DFT results

According to DFT (r2SCAN), NbVW2 (Immm, orthorhombic) has a magnitude of the V quadrupole coupling constant of 2.37 MHz, a highest zero-field quadrupole resonance frequency of the V nuclei of 0.493 MHz, an electric field gradient (EFG) Vzz at tungsten nuclei of 9.35 ×10²¹ V/m² and an EFG asymmetry parameter η at the W site of 0.92.